DD-r2SCAN gives a Cu substitutional on Mg in magnesium monoxide [Fm-3m] (most stable geometry for each charge state) (remark: not checked against measurements) a relaxation volume ΔV_rel of the 0 charge state of 0.4 Å^3.

HSE06 on r2SCAN geometries gives an O atom (bonded to 2 Ga and 1 Zn; 2.78 Å from the defect) at an O vacancy holding two H (charge +2; as one H on metal and a hydroxyl; the missing O was bonded to 2 Ga and 1 Zn; nearest metals Ga at 1.8 Å, Ga at 1.9 Å, Zn at 2.5 Å, Zn at 3.9 Å and Ga at 3.9 Å) in amorphous InGaZnO4 (remark: such values missed their lab check; a learned potential made the glass) a C_Q (e²qQ/h) of ¹⁷O of 4.88 MHz.

r2SCAN ΔSCF on r2SCAN+rVV10 geometries predicts that an O atom (bonded to C, and to Mo of the surface) of intact adsorbed tricarbonyl(2,3-dimethylbutadiene)ruthenium on Mo(110)-(2×1) with 0.5 ML of O in threefold hollow sites (0.89 nm⁻² coverage) (remark: not checked against measurements; at best metastable, as a reacted form is lower) has a ΔEB(O 1s) with Φ of the adsorbate-free surface added, referenced to the O site bonded to C in gaseous Ru(2,3-dimethylbutadiene)(CO)3 of -3.36 eV, an initial-state part of the O 1s shift (relative to O bonded to C in gaseous Ru(dmbd)(CO)3, after adding the adsorbate-free surface's work function) of -0.23 eV and a final-state (screening) part of the O 1s shift (relative to O bonded to C in gaseous Ru(dmbd)(CO)3, after adding the adsorbate-free surface's work function) of -3.13 eV.

scalar-relativistic r2SCAN predicts that the Y–Ta pair (neutral atoms, isolated) (CM-frame energies, classical scattering off the repulsive wall of the lowest electronic state found) (remark: not checked against measurements) has a σm at 100 eV of 4.93 Å², a σm at 300 eV of 3.22 Å², a σm at 1000 eV of 1.85 Å² and a σm at 3000 eV of 1.03 Å².

PBEsol gives wurtzite AlN with In on 8.33% of the cation sites ((0001) film at -1% biaxial strain, one quasi-random Al44In4N48 cell, uniform polarization reversal through the layered hexagonal structure) (remark: the same calculation in r2SCAN+rVV10 missed its lab check; real films switch at far lower fields) an intrinsic coercive field from the maximum slope of the switching path, forward of 40.6 MV/cm and a backward-switching intrinsic Ec, from the steepest gradient of the energy–polarization path of 40.6 MV/cm.

ωB97M-V//ωB97X-D3(BJ) gives the gas-phase dissociation ZnMe(OEt)⁻ → Zn(OEt) + CH3⁻ (remark: not checked against measurements; the ion is at best metastable) an E_diss at 0 K of 3.03 eV.

HSE06 predicts that a Zr substitutional on Sc in ScAl7N8 [Cm] (ordered structure, atoms exchanged with the bulk elements) (remark: a hybrid suits this metal reservoir poorly; not checked against measurements) has an energy of defect formation with the Fermi level at the gap centre of 0.56 eV, a most stable charge state with the Fermi level at midgap of 1 e, a formation energy (charge +1, Fermi level at VBM) of -2.12 eV and a formation energy (charge 0, Fermi level at VBM) of 2.68 eV.

HSE06 ΔSCF on r2SCAN geometries predicts that an O atom (of a hydroxyl; neighbours Zn at 2.02 Å (which has 4 O), In at 2.20 Å (6 O), In at 2.26 Å (6 O); H at 1.002 Å; 1.0 Å from the defect) at interstitial H (charge -1; as a hydroxyl; nearest metals Zn at 2.4 Å, Zn at 2.7 Å, In at 2.7 Å, In at 2.7 Å and In at 2.8 Å) in a-In–Ga–Zn–O with cation ratio In:Ga:Zn = 1:3:6 (remark: a learned potential made the glass; metals trap two of the electrons, and in HSE06 such forms are almost never as stable as charge +1; includes a lasting rearrangement of the glass; without the cell's charged background, about 0.2 eV higher per unit of positive charge) has an O 1s XPS binding energy shift vs. the mean over O atoms in the defect-free film of 0.62 eV.

r2SCAN predicts that a Ga atom (bonded to 4 O; 3.86 Å from the defect) at interstitial H (charge -1; as a hydroxyl; nearest metals Zn at 2.6 Å, Ga at 2.6 Å, In at 2.8 Å, Ga at 2.9 Å and Zn at 3.3 Å) in a-In–Ga–Zn–O with cation ratio In:Ga:Zn = 3:2:1 (remark: not checked against measurements; a learned potential made the glass; metals trap two of the electrons, and in HSE06 such forms are almost never as stable as charge +1; includes a lasting rearrangement of the glass; without the cell's charged background, about 0.2 eV higher per unit of positive charge; with the core hole its sign may differ) has an initial-state ΔBE(Ga 1s) vs. the Ga mean in the defect-free film of 0.04 eV and an initial-state Ga 1s core-level shift (CLS) from the same atom's binding energy in the pristine structure of 0.00 eV.

scalar-relativistic Hartree-Fock gives the Cu–Nb pair (neutral atoms, isolated) (zero of energy at infinitely separated atoms, lowest electronic state obtained) (remark: not checked against measurements) an interaction energy at a separation of 1.3 Å of 31.25 eV, an interaction energy at a separation of 1.4 Å of 20.85 eV, an interaction energy at a separation of 1.5 Å of 14.28 eV, an interaction energy at a separation of 1.6 Å of 10.03 eV, an interaction energy at a separation of 1.8 Å of 5.051 eV and an interaction energy at a separation of 2 Å of 2.476 eV.

transition-state theory on CCSD(T)//PBE0-D3(BJ) predicts that the gas-phase reaction GeF4 + NH3 → GeF3(NH2) + HF (remark: not checked against measurements; the barrier from the reactants' complex may be much higher) has a log10 of the pseudo-first-order rate constant in s⁻¹ at 100 Pa of co-reactant and 200 °C of -2.2, a log10 of the pseudo-first-order rate constant in s⁻¹ at 100 Pa of co-reactant and 300 °C of -1.2 and a log10 of the pseudo-first-order rate constant in s⁻¹ at 100 Pa of co-reactant and 400 °C of -0.6.

r2SCAN+rVV10//rev-vdW-DF2 gives N(CH3)3 adsorbate on Al3Ti(110), Al-terminated (remark: the same calculation in rev-vdW-DF2 missed its lab check on binding energies) a harmonic ΔG_ads at 200 °C, 10 Pa of 0.15 eV, a harmonic ΔG_ads at 300 °C, 10 Pa of 0.40 eV and a harmonic ΔG_ads at 400 °C, 10 Pa of 0.65 eV.